DFT results

[GFN1-xTB (tight binding)] ordered Ga1.5Al0.5O3 [Cm], pressure: 2 GPa: average volume per atom = 10.9 A^3/atom
[MACE-MPA-0 (machine-learned potential)] ZrTaC2 [Pmm2], (010) in-plane biaxial strain of +1%: average volume per atom = 12.7 A^3/atom
[vdW-DF-cx] Ta2TiCo9 [P-3m1], -1.2% [0001] uniaxial strain: calculated electronic band gap = 0.00 eV
[PBEsol+D3(BJ)] ordered MgS0.875Se0.125 [P3m1]: me* = 0.25 m0
[EAM (force field)] NiAl2 [P-3m1], -2.4% uniaxial strain along [0001], other dimensions held: energy difference ΔE with respect to the unstrained lattice = 6.912 meV per atom, longitudinal stress in uniaxial tension (+) or compression (−) = -7.136 GPa
[PET-OMat-S (machine-learned potential)] LaSbTe [P4/nmm], (110) in-plane biaxial strain of +0.8%: average volume per atom = 31.8 A^3/atom
[r2SCAN] ordered Cd0.25Zn0.75S0.5Se0.5 [R3m], (11-20) in-plane biaxial strain of +1.2%: unit-cell parameter a = 4.014 Å, unit-cell edge length c = 39.76 Å, volumetric mass density = 4.816 g/cm3, ⟨dNN⟩ = 2.407 Å, minimum first-shell coordination distance d_min of S = 2.340 Å, maximum first-shell bond length around sulfur = 2.517 Å
[PBE] lonsdaleite Ge, initially hexagonal diamond: Debye temperature derived from elastic moduli = 335.0 K [experiment: Ge (Fd-3m): Debye temperature 360 K (approximate value)]
[PBE0@PBE] CaZnSi2O6 clinopyroxene, applied [100]–[010] shear of +1.5%: calculated min. direct gap = 7.264 eV
[r2SCAN] ordered Al0.5In0.5 [P4/mmm]: electronic density of states near the Fermi level (within about 0.2 eV) = 0.403 states/eV per atom, average Fermi velocity = 15.39 10⁵ m/s
[PBEsol] Zr3Nb3SnSb [R3]: unit-cell parameter a = 7.594 Å, unit-cell edge length c = 9.475 Å, volumetric mass density = 8.345 g/cm3, ⟨dNN⟩ = 2.771 Å, minimum first-shell coordination distance d_min of Sn = 2.997 Å, maximum first-shell bond length around tin = 3.052 Å
[r2SCAN] 4H-SrMnO3 (remark: not the ground state): max. atomic spin moment ms = 2.759 Bohr magnetons [experiment: SrMnO3 (cubic, Pm-3m): ordered moment 2.6 μB (for Mn, 77 K)]
[PBE] Li5AsO [F-43m]: calculated min. direct gap = 0.419 eV
[WC] ordered In0.5Sc0.5N [R3m]: me* = 0.19 m0
[vdW-DF-C09] AuI [P42/ncm]: lowest q = 0 optical phonon frequency ν_opt (minus sign if imaginary) = 18.48 cm⁻¹
[PBE] TmNiSn4 [Cmmm]: unit-cell parameter a = 4.398 Å, b-axis lattice constant = 28.42 Å, unit-cell edge length c = 4.477 Å
[LDA] wurtzite ZnSe [P63mc]: volumetric mass density = 5.587 g/cm3, ⟨dNN⟩ = 2.405 Å, unit-cell parameter a = 3.920 Å, unit-cell edge length c = 6.447 Å, minimum distance from Zn to any other atom = 2.405 Å [experiment: density 5.26 g/cm³ (wurtzite, 300 K), a = 3.98, c = 6.53 Å (wurtzite)]
[HSE06] rock-salt BaTe: calculated min. direct gap = 2.792 eV
[HSE06] ordered In0.5Ga0.25Al0.25As [Pmm2]: calculated min. direct gap = 1.135 eV
[LDA] Sc3BPb [Pm-3m]: electronic density of states near the Fermi level (within about 0.2 eV) = 0.280 states/eV per atom
[LAK] FeCo3S8 [R-3]: electronic density of states near the Fermi level (within about 0.4 eV) = 0.308 states/eV per atom, near-EF spin polarization = 97.99 %, max. atomic spin moment ms = 1.098 Bohr magnetons
[GW (G₀W₀@PBE)] tetragonal ZrOS [P4/nmm], -1.5% biaxial strain in the (001) plane: calculated electronic band gap = 1.50 eV
[PBEsol] Ti3N2P2 [P21/m]: lowest q = 0 optical phonon frequency ν_opt (minus sign if imaginary) = -143.4 cm⁻¹
[PBEsol] ZrWMo [Imma], (001) plane strained biaxially by +1%, remaining dimensions unchanged: ⟨dNN⟩ = 2.834 Å, minimum first-shell coordination distance d_min of Mo = 2.684 Å, maximum first-shell bond length around molybdenum = 2.685 Å